Zr₂CAs (space group R3m)
functional: PET-MAD-S 1.6 (machine-learned potential)
bulk modulus: 149 GPa